Formula, System, Theory, Remark, Result
oxygen vacancy (V_O) in low-density amorphous InGaZnO4 (ρ = 5.53 g/cm³), "168-atom cell, configuration 8", DD-PBE0 + transition-state theory with r2SCAN prefactors, a learned potential made the glass; not checked against measurements, "log10 of the defect's diffusivity in cm²/s (charge +2, at 100 °C) -19.2; log10 of the defect's diffusivity in cm²/s (charge +2, at 200 °C) -15.7; log10 of the defect's diffusivity in cm²/s (charge +2, at 300 °C) -13.4; log10 of the defect's diffusivity in cm²/s (charge +2, at 400 °C) -11.8"
"substrate-free HfO2 film 8 cation layers thick, cut parallel to the (011) plane of the monoclinic P21/c crystal", "2 Cl in place of one O, substitution density 1 per 37 Å² on each surface", LDA on r2SCAN+rVV10 geometries, not checked against measurements, "surface energy (mean of both faces, relative to the crystal and free HCl and H2O at 0 K) 0.63 J/m²; energy relative to the bulk monoclinic (P21/c) phase and free HCl and H2O at 0 K 183.1 meV per cation; energy change from the bare film (per O replaced by 2 Cl, taking up HCl and giving off H2O, negative if favorable) -2.798 eV; magnitude of the difference between its faces' vacuum levels 0.00 eV"